Calculated properties

Crystal  Space group  System  Theory  Remark  Result
BN  No. 216  Va_N-H_i complex, charge +1, spin 1/2, about C3v symmetry, nucleus: H with 1 B at 1.22 Å, part of the defect and with the most spin  DFT-HSE06  -  ¹H principal hyperfine coupling constant (smallest in magnitude) 101 MHz; intermediate-magnitude principal value of the ¹H hyperfine tensor 101 MHz; ¹H principal hyperfine coupling constant (largest in magnitude) 187 MHz
α-quartz SiO2  No. 154  Va_O-H_i complex, N↑ − N↓ equivalent to 0 μB at q = +3 and 1 μB at q = +2  HISS  one charge is never the lowest (negative U); the pair isn't bound at some charges; an unsure charge correction; such values missed their lab check  emission linewidth at 0 K for hole capture by the +2 charge state 0.68 eV
HfZrO4  No. 7  Fe_Hf center, polar orthorhombic, layer-by-layer Hf/Zr ordering on (001), defect charge +1, total spin 5/2, defect point group ≈ C1  DD-PBE0 on HSE06 geometries  a lower, rearranged state exists  integrated spin density summed over all Fe sites 3.61 electrons; integrated spin density summed over all Hf sites 0.00 electrons; integrated spin density summed over all O sites 1.39 electrons; integrated spin density summed over all Zr sites 0.01 electrons
GaAs  F-43m  ordered alloy with Bi on 1 of 8 As sites, neutral Ga8As7Bi cell of symmetry F-43m, in tension along [111], other stresses relaxed  DFT-PBEsol  not checked against measurements; earlier instabilities weren't tested  ideal tensile strength σ_ideal at the first Cauchy stress maximum 11.2 GPa; engineering tensile strain at peak stress 15 %; relative change in theoretical tensile strength σth vs. the pure host -13.1 %
amorphous In-Ga-Zn oxide (In:Ga:Zn = 3:1:1)  -  Zn atom (bonded to 4 O; to 5 O without the defect; 2.43 Å from the defect) at an O vacancy with one H 3.9 Å away (charge +1; as H on metal; the missing O was bonded to 1 In and 3 Zn; the metals nearest to the vacant site are Zn at 2.0 Å, Zn at 2.1 Å, Zn at 2.4 Å, In at 2.5 Å and In at 3.0 Å)  HSE06 on r2SCAN geometries  such values missed their lab check; a learned potential made the glass  ⁶⁷Zn quadrupole coupling C_Q (eQV_zz/h) -20.7 MHz
solution-phase equilibrium [Bi(HSO4)(H2O)7]²⁺ ⇌ [Bi(SO4)(H2O)6]⁺ + H⁺ + H2O (solvent: water)  -  ligand, in any protonation state: sulfate  LC-ωPBE-D3(BJ)/SMD//B3LYP-D4 with no outer waters and a literature proton hydration energy  the same calculation in ωB97M-V/SMD missed its lab check; the method's mean absolute error on like measurements is 4.1 log units  pKa value at 25 °C -5.1
β-SiC  -  Mg_Si center, 3C polytype, charge 0, spin 1, about C3v symmetry, nucleus: Mg with 4 C at 2.04 to 2.14 Å, part of the defect, 2.13 Å from the atom with the most spin  DD-PBE0 on HSE06 geometries  the isotropic part lacks core polarization  A_iso(²⁵Mg) 8.15 MHz; b(²⁵Mg) = (A∥ − a)/2 1.76 MHz
monoclinic Ga2O3  -  F_O-Va_Ga complex, 4 O around the Ga site (mean 1.84 Å) and 3 Ga around the O site (mean 1.91 Å), M = 3 μ_B for charge +1, 2 μ_B for charge 0, charge 0 in its metastable form  DD-r2SCAN  the spin is unsure; such barriers missed their lab check, and real ones can be far lower  non-radiative electron-capture barrier by Marcus theory, starting from charge state +1 0.87 eV
gaseous WF4  -  name: tungsten tetrafluoride  G0W0@ωB97X-D3(BJ)//ωB97X-D3(BJ)  not checked against measurements  electron binding energy of occupied level 1, numbered downward from the highest with degenerate levels taken together 9.6 eV; electron binding energy of occupied level 2, numbered downward from the highest with degenerate levels taken together 15.4 eV; electron binding energy of occupied level 3, numbered downward from the highest with degenerate levels taken together 16.0 eV; electron binding energy of occupied level 4, numbered downward from the highest with degenerate levels taken together 16.5 eV; electron binding energy of occupied level 5, numbered downward from the highest with degenerate levels taken together 17.1 eV; electron binding energy of occupied level 6, numbered downward from the highest with degenerate levels taken together 18.3 eV
fluorinated monoclinic HfO2(-111) with 18.3 × 10¹⁴ F atoms/cm²  -  one impact of a neutral 50 eV Ar atom, incident along the normal, on a line that passes 1.88 Å from F 1.8 Å above the top and 1.18 Å from F 1.2 Å above the top, slab at 0 K  PBEsol on r2SCAN geometries  not checked against measurements; one trajectory, not a mean  E_final − E_initial (relaxed slab + outgoing species at rest vs. untouched slab + free projectile) 6.74 eV
Si–N bond rupture upon H3PO4 attack on the silicon nitride model compound SiF3-N(SiH3)2 in aqueous media  -  1 M etchant, 4 more waters treated explicitly, associative channel  LC-ωPBE-D3(BJ)/SMD//B3LYP-D4  this method missed its lab check; ωB97M-V's Si-N barriers are far below those from measured etch rates  ΔG‡(25 °C, largest rise from reactants or any earlier minimum) 30.0 kJ mol⁻¹; log10 of the Eyring rate constant per bond (s⁻¹) at 25 °C and 1 M etchant 7.5
anatase polymorph of TiO2 with 1 Er and 1 Ta incorporated substitutionally at Ti sites for every 16 formula units  -  lowest-energy configuration found, relaxed to zero stress, space group P1, parent anatase axes with a ≤ b, single domain at 0 K and constant strain  DFT-PBEsol  the same calculation in r2SCAN+rVV10 missed its lab check; the cell is polar, so this may be a frozen ferroelectric's response  mean zero-frequency dielectric permittivity ε(0) 53.1; static relative permittivity along the a axis 58.8; static κ along the b axis 71.5; zero-frequency relative permittivity for E ∥ c 28.9
amorphous mixed oxide of indium, gallium and zinc in the atomic proportions 3:2:1  -  O atom (bonded to 2 In and 1 Ga; 3.96 Å from the defect) at interstitial H (charge -1; as a hydroxyl; nearest metals Ga at 2.4 Å, In at 2.7 Å, Ga at 2.8 Å, Ga at 3.0 Å and Ga at 3.0 Å)  HSE06 on r2SCAN geometries  such values missed their lab check; a learned potential made the glass; metals trap two of the electrons, and in HSE06 such forms are almost never as stable as charge +1  C_Q(¹⁷O) 5.43 MHz
(0001) face of ruthenium with 25% of its hcp hollows filled by oxygen in a 2×2 superstructure  -  C atom (bonded to 3 H and Zn; one of 2 alike) of intact adsorbed ZnMe2, surface coverage 0.99 nm⁻²  PBEsol ΔSCF on r2SCAN+rVV10 geometries  its lab check passed, but had no case like this; at best metastable, as a reacted form is lower  C 1s BE (vs. EF, one-point calibration to experiment) 282.84 eV
α-Al2O3  No. 167  Al_i center, N↑ − N↓ equivalent to 0 μB at q = +3 and 1 μB at q = +2  DFT-r2SCAN  one charge is never the lowest (negative U); this method missed its lab check  transition level ε(+3/+2) measured from the VBM 6.07 eV; transition level ε(+3/+2) measured down from the CBM 1.08 eV
amorphous mixed oxide of indium, gallium and zinc in the atomic proportions 1:2:1  -  Ga atom (bonded to 4 O at 1.81 to 1.95 Å), sample 5, generated by quenching, no defect introduced  r2SCAN with semicore states  such values missed their lab check; a learned potential made the glass  ⁷¹Ga quadrupole coupling constant (C_Q) 24.7 MHz
β-Si3N4  P63/m  Hf on Si's site next to Si on N's site, charge -2, spin 1/2, on the N site with 3 Si at a mean 1.74 Å, about C1 symmetry, nucleus: Si with 3 N at 1.75 to 1.87 Å and 1 Si at 2.46 Å, 2.46 Å from the atom with the most spin  DFT-HSE06  the isotropic part lacks core polarization  ²⁹Si isotropic hf coupling (Axx + Ayy + Azz)/3 8.70 MHz; ²⁹Si dipolar hyperfine coupling T (A∥ = a_iso + 2T) -0.96 MHz
CH2CHCH2 on Ni-terminated δ-Ni2Si(100) (b < a < c setting) with 5.7 SiCl nm⁻² preadsorbed  -  supercell area of 1.05 nm²  optB88-vdW//rev-vdW-DF2  the same calculation in rev-vdW-DF2 missed its lab check on clean surfaces; the layer rearranges into a higher form than its reference, and a lower one may exist  formation energy w.r.t. CH4(g) + H2(g) 2.31 eV; E_ads − E_ads(clean surface), positive if weaker 0.36 eV
a shorted capacitor of polar (Pca21) Hf0.5Zr0.5O2 (001) on Ti-ended TiN(111) and under Pd(111)  -  8 cation planes thick, ordered alloy, rock-salt TiN and fcc Pd strained to fit the film, abrupt single-domain model, polarization counted from cubic fluorite, polarized toward the top interface  PBEsol with a finer k-mesh on r2SCAN+rVV10 geometries  the same calculation in HSE06 missed its lab check; the top electrode is strained by up to 5.4%  φBn at the interface where P points from the electrode into the film 1.02 eV; n-type SBH (polarization into the interface) 3.06 eV; hole barrier height for polarization directed away from the interface 3.10 eV; p-type SBH (polarization into the interface) 1.06 eV
Co diffusion along the Σ13 (510)[001] symmetric tilt grain boundary in fcc Cu  -  -  DFT-r2SCAN  this method missed its lab check  segregation energy referenced to the solute's lowest-energy site in bulk Cu (negative values favor segregation) -0.12 eV
ZrB2  No. 191  vacancy-assisted Re migration, on the Zr sublattice, in a pair with one Zr vacancy  DFT-r2SCAN  this method missed its lab check; may not be converged with the cell's size  activation energy of diffusion at a fixed vacancy concentration 4.88 eV
non-crystalline MgSiO3  -  one H2O molecule, transition state at a single cell's bottleneck: centre to nearest atom of the empty glass 1.51 Å, shortest guest–glass separation H···O 1.69 Å  r2SCAN+rVV10  a learned potential made the glass; for the intact gas, which may also react with the glass; the gas reacts beyond the saddle; one of the path's saddles is unconfirmed, so the barrier may be too low; a lower path may be missing; the top is approximate, as no saddle converged  net AIM charge on the molecule -0.08 e; greatest distance between bonded atoms of the molecule 0.998 angstrom; maximum displacement magnitude among the glass matrix atoms 0.81 angstrom; strain energy of the glass network 1.98 eV
amorphous In-Zn-O with In:Zn = 5:1  -  12 O atoms (those within 4 Å of the defect) at an O vacancy holding one H (charge +1; as H on metal; the missing O was bonded to 3 In; nearest metals In at 1.9 Å, In at 2.0 Å, In at 2.1 Å, In at 3.6 Å and In at 3.7 Å)  DFT-r2SCAN  not checked against measurements; a learned potential made the glass; without the cell's charged background, about 0.2 eV higher per unit of positive charge  mean initial-state ΔEB(O 1s) relative to the same atoms with no defect 0.14 eV
reaction AlH2(iPr-amd)* → AlH(iPr-amd)* + H* on Al/Cu-terminated η2-CuAl(001) (axes b < c < a)  -  iPr-amd: N,N'-diisopropylacetamidinate  harmonic transition-state theory on optB88-vdW//rev-vdW-DF2  the same calculation in rev-vdW-DF2 missed its lab check on barriers  lg(k_fwd/s⁻¹) at 200 °C 3.5; lg(k_fwd/s⁻¹) at 300 °C 5.3; lg(k_fwd/s⁻¹) at 400 °C 6.6; 300 °C reverse rate constant per site at unit coverages, log10(k/s⁻¹) 4.2; log10 of the reactive uptake coefficient per gas-surface collision at T = 300 °C 0.0